{"compound": "HfZrMoRh", "space_group": "F-43m", "method": "r2SCAN+SOC", "density of states within about 0.4 eV of the Fermi level [states/eV per atom]": 0.805}
{"compound": "BaAgGa3", "space_group": "I4mm", "method": "HSEsol", "calculated band gap [eV]": 0.00}